| crystal | symmetry | system | functional | electron affinity (EA) [eV] |
|---|---|---|---|---|
| AlCuI4 | C2/m | sheet, 1-layer slab | PBE+D3(BJ) | 4.16 |